Calculated properties

Compound & Space group & Case & Method & Volume [Å³/atom] \\
\hline
K2BaPtO4 & I-4m2, #119 & biaxial ε∥ = -2%, (001) plane & SevenNet-0 (machine-learned potential) & 18.3 \\